DFT results

Within transition-state theory on HSE06-D3(BJ)//r²SCAN+rVV10, the reaction C11H19O2* + H2O → Hthd + OH* at a full inhibitor layer of 2,2,6,6-tetramethyl-3,5-heptanedione (enol) (bound by Hthd + OH* → C11H19O2* + H2O; 1.4 per nm²) on amorphous SiO₂ with 4.1×10¹⁴ OH/cm² (1.45 nm² cell, gas at 10 Pa) (remark: r2SCAN+rVV10 missed its lab check on layers' densities and losses; one patch of a glass that a learned potential made; the loss may only thin the layer; the reference surface relaxed to a lower form; the slab has a lower form) is found to have a log10 of the net rate per site in s⁻¹, ignoring competing reactions (150 °C) of -9.9, a log10 of the net rate per site in s⁻¹, ignoring competing reactions (250 °C) of -8.0, a log10 of the net rate per site in s⁻¹, ignoring competing reactions (350 °C) of -6.6 and a log10 of the net rate per site in s⁻¹, ignoring competing reactions (450 °C) of -5.7. The reaction Hf(NO3)4 → HfN4O12* (with its ring open) at a full inhibitor layer of acetylacetone (enol) (bound by Hacac → C5H7O2* + ½ H2; 2.5 per nm²), less one molecule per cell, on bare Ru(0001) (1.57 nm² cell, gas at 10 Pa) was studied in transition-state theory on r²SCAN+rVV10 (remark: not checked against measurements; other bonds change too; with estimated vibrations), where its log10 of the net rate per site in s⁻¹, ignoring competing reactions (150 °C) equals 4.1, its log10 of the net rate per site in s⁻¹, ignoring competing reactions (250 °C) equals 4.0 and its log10 of the net rate per site in s⁻¹, ignoring competing reactions (350 °C) equals 4.0. The reaction O-H* + AlMe2(OiPr) → O-AlMe2* + iPrOH (AlMe2(OiPr) = isopropoxodimethylaluminium) on amorphous HfO₂ with 6.7×10¹⁴ OH/cm² (1.19 nm² cell, gas at 10 Pa) was studied in transition-state theory on rev-vdW-DF2//r²SCAN+rVV10 (remark: this method missed its lab check on sticking probabilities; includes a rearrangement of the surface; one patch of a glass that a learned potential made), where its log10 of the net rate per site in s⁻¹, ignoring competing reactions (150 °C) equals 4.4, its log10 of the net rate per site in s⁻¹, ignoring competing reactions (250 °C) equals 4.3, its log10 of the net rate per site in s⁻¹, ignoring competing reactions (350 °C) equals 4.3 and its log10 of the net rate per site in s⁻¹, ignoring competing reactions (450 °C) equals 4.3. Within transition-state theory on r²SCAN+rVV10, the reaction N-H* + HfCl4 → N-HfCl3* + HCl at a full inhibitor layer of HCOOH (bound by HCOOH + NH2* → CHO2* + NH3; 4.3 per nm²), less one molecule per cell, on amorphous Si₃N₄ film surface with NH₂ and NH site densities of 4.3 and 4.3 nm⁻², respectively (1.16 nm² cell, gas at 10 Pa) (remark: not checked against measurements; its edge-sharing tetrahedra may be unusually reactive; one patch of a glass that a learned potential made; the slab has a lower form; with estimated vibrations) is found to have a log10 of the net rate per site in s⁻¹, ignoring competing reactions (150 °C) of -6.7, a log10 of the net rate per site in s⁻¹, ignoring competing reactions (250 °C) of -2.5 and a log10 of the net rate per site in s⁻¹, ignoring competing reactions (350 °C) of -0.6. The reaction SiMe3(NHSiMe3) → Si2C5H16N* + CH3* (SiMe3(NHSiMe3) = hexamethyldisilazane) on bare W(110) slab (1.13 nm² cell, gas at 10 Pa) was studied in transition-state theory on r²SCAN+rVV10 (remark: this method missed its lab check on sticking probabilities; the product can fall back, so it assumes a further step that takes 1 s; with estimated vibrations), where its log10 of the net rate per site in s⁻¹, ignoring competing reactions (150 °C) equals 3.7, its log10 of the net rate per site in s⁻¹, ignoring competing reactions (250 °C) equals 2.4, its log10 of the net rate per site in s⁻¹, ignoring competing reactions (350 °C) equals 1.5 and its log10 of the net rate per site in s⁻¹, ignoring competing reactions (450 °C) equals 0.4. Within transition-state theory on r²SCAN+rVV10, the reaction OH* + pyrrole → NC4H4* + H2O on amorphous Al2O3 with 7.2 OH per nm² (1.11 nm² cell, gas at 10 Pa) (remark: this method missed its lab check on sticking probabilities; includes a surface proton's move; one patch of a glass that a learned potential made; other bonds change too; the slab has a lower form) is found to have a log10 of the net rate per site in s⁻¹, ignoring competing reactions (150 °C) of -8.6, a log10 of the net rate per site in s⁻¹, ignoring competing reactions (250 °C) of -6.3, a log10 of the net rate per site in s⁻¹, ignoring competing reactions (350 °C) of -4.8 and a log10 of the net rate per site in s⁻¹, ignoring competing reactions (450 °C) of -3.7.